Computed values

compound  symmetry  case  theory  result
tetragonal NaMnAs  No. 129  +2.25% shear strain between [110] and [001]  DFT-PBE  average nearest-neighbor distance 2.704 Å; shortest center-to-vertex distance in the Na coordination polyhedron 3.060 Å; first-shell Na bond distance (max.) 3.645 Å
monoclinic LiMnP2O7  No. 4  -  PBE+U  enthalpy of formation -2.59 eV atom⁻¹
trigonal TiMoCN  No. 156  +1% uniaxial strain along [1-100]  DFT-PBE  lattice parameter along the a axis 2.955 Å; c 11.04 Å; D_calc 6.799 g cm⁻³; average nearest-neighbor distance 2.161 Å; shortest center-to-vertex distance in the Ti coordination polyhedron 2.127 Å; first-shell Ti bond distance (max.) 2.242 Å
trigonal Cu6SeS5  No. 156  at 1.5 GPa  DFT-PBE  lattice parameter along the a axis 3.812 Å; c 16.61 Å; D_calc 4.929 g cm⁻³; average nearest-neighbor distance 2.231 Å
GeSSe  P3m1  -  DFT (LDA)  bulk modulus B0 44 GPa
Y2SSe2  P-6m2  -  PET-OMat-S (machine-learned potential)  V/N 30.1 Å³ per atom
orthorhombic PtIr3Ge2Si2  No. 38  -  DFT-PBEsol  V/N 14.5 Å³ per atom
orthorhombic Cd4PTe2Br  No. 25  +2.4% uniaxial strain along [100]  GLLB-SC  CBM effective mass 0.11 mₑ